Computed values

Calculations on SiF adsorbate on NiSi$_{2}$(111), Si-terminated with rev-vdW-DF2 yield a shortest Si(adsorbate)–Si(surface) bond length of 2.40 Å, a closest Si(ads)–Ni(surf) contact of 2.53 Å and an internal F-Si bond length of the adsorbate of 1.63 Å.
Calculations on SiClI$_{3}$ adsorbate on Mo$_{5}$Si$_{3}$(110), Si-terminated with rev-vdW-DF2 (remark: some starts fell apart, so it may be short-lived) yield a shortest Si(adsorbate)–Si(surface) bond length of 2.59 Å, a closest I(ads)–Mo(surf) contact of 2.81 Å, an internal Cl-Si bond length of the adsorbate of 2.12 Å and a maximum Si-I bond length within the adsorbate of 2.80 Å.